Compound  Space group  System  lab value  Method  Remark  Result
fragmentation pathway [SnFI3]⁺ → SnFI2 + [I]⁺ (gas phase)  -  -  -  ωB97M-V//ωB97X-D3(BJ)  not checked against measurements  dissociation energy at 0 K 2.99 eV
one N atom replacing one O atom in amorphous In-Ga-Zn oxide (In:Ga:Zn atomic ratio 5:1:6)  -  O site coordinated by two In (2.03, 2.09 Å) and two Zn (2.05, 2.44 Å) in the pristine host  -  HSE06  a learned potential made the glass; not checked against measurements, and a related check on crystals missed; one site in one model  reaction energy of filling the O vacancy (negative if favourable) (from ½N2, charge 0 when empty and -1 when filled, Fermi level at the conduction band minimum) 1.98 eV; reaction energy of filling the O vacancy (negative if favourable) (from ½N2, charge +2 when empty and -1 when filled, Fermi level at the conduction band minimum) 1.68 eV
BaCd2  Imma  structure optimized with r2SCAN, axes chosen so that c > b > a  -  r²SCAN with spin–orbit coupling + Boltzmann transport with a constant mean free path  the same calculation in r2SCAN missed its lab check; the mean Hall coefficient's sign depends on the scattering that is assumed  ordinary weak-field Hall coefficient at 295 K (negative if electron-like) (field along a) -5.11 ×10⁻¹⁰ m³/C; ordinary weak-field Hall coefficient at 295 K (negative if electron-like) (field along b) 3.29 ×10⁻¹⁰ m³/C; ordinary weak-field Hall coefficient at 295 K (negative if electron-like) (field along c) -13.8 ×10⁻¹⁰ m³/C; ordinary weak-field Hall coefficient at 295 K (negative if electron-like) (averaged over directions) -5.20 ×10⁻¹⁰ m³/C
bare Co(0001)  -  C atom (in C3H9Si; bonded to 3 H and Si; one of 3 alike) of reacted SiHMe3 (split into C3H9Si (on Co) and H (on Co)), coverage 1.19 per nm²  -  r²SCAN ΔSCF on r²SCAN+rVV10 geometries  not checked against measurements; other products may be lower  core-level C 1s binding-energy shift (relative to C bonded to 3 H and Si in gaseous SiHMe3, after adding the adsorbate-free surface's work function) -1.51 eV; initial-state part of the C 1s shift (relative to C bonded to 3 H and Si in gaseous SiHMe3, after adding the adsorbate-free surface's work function) 0.88 eV; final-state (screening) part of the C 1s shift (relative to C bonded to 3 H and Si in gaseous SiHMe3, after adding the adsorbate-free surface's work function) -2.39 eV
H adatom on the Rh(111) surface with an initial N areal density of 4.0 nm⁻²  -  supercell area of 1.01 nm²  -  rev-vdW-DF2  -  shortest bond from adsorbate H to surface Rh 1.84 Å
ordered Hf0.5Zr0.5O2  Pc  point defect N_{O}, chemically ordered alloy, most stable configuration at every charge state  -  HSE06  not checked against measurements  change in formation energy at a hydrostatic volume change of -1.5% (charge +1, Fermi level at the valence band top) 96 meV; change in formation energy at a hydrostatic volume change of +1.5% (charge +1, Fermi level at the valence band top) -100 meV; change in formation energy at -2% biaxial strain in the (001) plane (charge +1, Fermi level at the valence band top) 99 meV; change in formation energy at +2% biaxial strain in the (001) plane (charge +1, Fermi level at the valence band top) -118 meV; change in formation energy at -1% strain under uniaxial stress along [100] (charge +1, Fermi level at the valence band top) -20 meV; change in formation energy at +1% strain under uniaxial stress along [100] (charge +1, Fermi level at the valence band top) 16 meV
gas-phase dissociative ionization e⁻ + SiMe2F2 → SiMe2F⁺ + F + 2 e⁻  -  -  -  r²SCAN-D4//ωB97X-D3(BJ)  not checked against measurements  thermochemical threshold energy at 0 K 13.70 eV
one H2 molecule on free-standing monolayer 1H-MoS2 with one Mo vacancy  -  -  -  r²SCAN+rVV10  r2SCAN+rVV10 missed its lab check on the few such cases measured; the molecule can also react with the sheet  adsorption energy (in its physisorption well, negative if bound) -0.037 eV
the gas-phase reaction CH3CH2SH + SiH(OSiH3)3 → H2 + Si(OSiH3)3(SCH2CH3)  -  second reactant: a molecular model of a hydride; surface modeled: silica  -  r²SCAN-D4//ωB97X-D3(BJ)  not checked against measurements  activation enthalpy at 298 K (from separated reactants, singlet path) 160.8 kJ/mol
180° polarization domain wall on the (100) plane of orthorhombic ZrO2 (space group No. 29, Pca2_1)  -  with the tetragonal pattern reversed and the polar layers in register  -  r2SCAN  not checked against measurements  wall energy 268.5 mJ/m²; barrier for the whole wall to move one step (with oxygen staying in its cation tetrahedron) 856.8 mJ/m²; change in polarization across the wall (with oxygen staying in its cation tetrahedron) 103.1 μC/cm²
gaseous CHF2Br  -  name: bromodifluoromethane  -  CCSD(T)//ωB97X-D3(BJ)  not checked against measurements  adiabatic electron affinity (the anion is in loosely held pieces) 0.83 eV
YAg2  I4/mmm  -  a = 3.701, c = 9.201 Å (MoSi2 type)  RPBE  -  lattice constant a 3.798 Å; lattice constant c 9.385 Å
InGaZnO4 (IGZO)  P2/m  point defect N_{i}, cation-ordered structure, total magnetic moment 0 μB for q = +5 and 1 μB for q = +4  -  DD-r²SCAN  a lower electronic state was found; one charge is never the lowest (negative U); an unsure charge correction; such barriers missed their lab check, and real ones can be far lower  classical capture barrier from the configuration-coordinate curves (hole capture at charge +4) 0.21 eV; Marcus capture barrier (hole capture at charge +4) 0.16 eV
perovskite-structured BaTiO3  -  (111) film at +2% biaxial strain, space group Cm, pseudocubic axes a ≤ b ≤ c, single domain at 0 K and fixed strain  -  r²SCAN+rVV10 with PBEsol's Born charges and ε∞  this method missed its lab check; the cell is polar, so this may be a frozen ferroelectric's response  lowest principal static permittivity 20.9; middle principal static permittivity 37.4; highest principal static permittivity 41.7
CH3C(C)CH2* → CH3C(C)CH* + H* on Al/Co-terminated CoAl(110)  -  -  -  rev-vdW-DF2  -  C-H distance in the transition state (breaking bond) 1.67 Å; magnitude of the transition state's imaginary frequency (rigid slab) 709 cm-1; net Bader charge on the adsorbate in the transition state -1.90 e; zero-point correction to the forward barrier -0.15 eV
Pt3Ge  I4/mcm  r2SCAN structure  -  PBEsol + Boltzmann transport with a constant mean free path  not checked against measurements; the lattice has imaginary phonons at 295 K in one or more functionals  transverse orbital magnetoresistance Δρ/ρ (averaged over three axes, with field times mean free path at 100 T nm) 3.9 %; transverse orbital magnetoresistance Δρ/ρ (averaged over three axes, with field times mean free path at 1000 T nm) 150 %; longitudinal orbital magnetoresistance Δρ/ρ (averaged over three axes, with field times mean free path at 100 T nm) 1.0 %; longitudinal orbital magnetoresistance Δρ/ρ (averaged over three axes, with field times mean free path at 1000 T nm) 12 %
clean Ge(001)-2×1 with −3.0% in-plane biaxial strain  -  neutral P atom on Ge's site, 1.20 nm² supercell  -  r²SCAN+rVV10  this method missed its lab check  segregation energy from the ninth atomic layer to the top atomic layer (negative if favourable) -1.16 eV; segregation energy from the ninth atomic layer to the second atomic layer (negative if favourable) -0.58 eV; segregation energy from the ninth atomic layer to the third atomic layer (between the dimer rows) (negative if favourable) -0.18 eV; segregation energy from the ninth atomic layer to the third atomic layer (under a dimer row) (negative if favourable) -0.64 eV; segregation energy from the ninth atomic layer to the fourth atomic layer (between the dimer rows) (negative if favourable) -0.18 eV; segregation energy from the ninth atomic layer to the fourth atomic layer (under a dimer row) (negative if favourable) -0.54 eV
nitrided SiO2 on the polar faces of 4H-SiC  -  Si atom (bonded to 4 O at 1.60 to 1.63 Å; 4.6 Å from the defect's centre; 4.9 Å into the amorphous SiO2 from the interface at the Si face (0001) of 4H-SiC) at interstitial H (charge +1; 1.6 Å into the amorphous SiO2 from the interface at the Si face (0001) of 4H-SiC) in a stack  -  HSE06 ΔSCF  atoms' shifts narrowly missed their lab check; one small model of the interface; the frozen core made Si's shifts 12% too large in test molecules; includes this model's interface dipole  core-level Si 2p binding-energy shift (relative to the mean line inside the 4H-SiC without the defect) 2.79 eV
the reaction CH3C(CH2)N* + O* → CH3C(CH)N* + OH* on W(110)  -  -  -  rev-vdW-DF2  not checked against measurements  reaction energy (each species adsorbed separately) 0.75 eV
c-[C(CHCH2)CCHCHCH]* + O* → c-[C(CHCH2)CCCHCH]* + OH* on Ru(10-15)  -  -  -  r²SCAN+rVV10//rev-vdW-DF2  not checked against measurements  reaction energy (each species adsorbed separately) 0.51 eV
amorphous Al2O3 with 7.2 OH per 100 Å² of surface  -  MoCl5 adsorbed on a full inhibitor layer of hexanethiol (bound by HexSH + OH* → C6H13S* + H2O; 4.5 per nm²), less one molecule per cell,, surface cell area 1.11 nm²  -  HSE06-D3(BJ)//r²SCAN+rVV10  not checked against measurements; includes a rearrangement of the surface; one patch of a glass that a learned potential made; the slab has a lower form  molecular adsorption energy (negative if bound) -0.91 eV
wurtzite ZnO  P63mc  Al on Zn's site next to a vacancy of Zn, charge 0, spin 1/2, about C1 symmetry, nucleus: Al with 4 O at 1.73 to 1.80 Å, part of the defect, 5.26 Å from the atom with the most spin  -  PBEsol on HSE06 geometries  -  quadrupole coupling eQVzz/h of ²⁷Al -6.05 MHz; net spin on the atom (in its Voronoi cell) 0.000 electrons
wurtzite AlN with Cr on 41.7% of the cation sites  -  stress-free, one quasi-random Al28Cr20N48 cell  -  HSE06  this method missed its lab check; an electronic state is unsure  computed band gap (counting any defect levels) 1.0 eV
amorphous SiO2 with 4.1 OH per nm²  -  bis(tert-butylimido)bis(dimethylamido)molybdenum adsorbed on a full inhibitor layer of bis(dimethylamino)dimethylsilane (bound by SiMe2(NMe2)2 + H* → SiC4H12N* + C2H7N; 2.1 per nm²), less one molecule per cell,, 1.45 nm² cell  -  rev-vdW-DF2//r²SCAN+rVV10  not checked against measurements; one patch of a glass that a learned potential made; the reference layer relaxed to a lower form; the slab has a lower form  molecular adsorption energy (negative if bound) -0.82 eV